Computed values

| Crystal | Symmetry | Functional | Volume per atom [Å^3/atom] |
|---|---|---|---|
| tetragonal TcPdAl2 | No. 123 | r2SCAN | 13.9 |
| orthorhombic NiUO4 | No. 74 | r2SCAN+U+rVV10 | 11.9 |
| Sr2NbMoO6 | C2/m | r2SCAN+U | 13.1 |
| tetragonal Li2LaCu4 | No. 139 | r2SCAN | 16.0 |
| Cs2HgF4 | I4/mmm | r2SCAN+rVV10 | 21.8 |
| hexagonal Sc5Ir19P12 | No. 189 | r2SCAN | 14.7 |
| tetragonal CaMg4Hg3Si8P16 | No. 82 | r2SCANh | 21.2 |
| monoclinic Ag2HgGeSe2S2 | No. 5 | r2SCAN+rVV10 | 24.3 |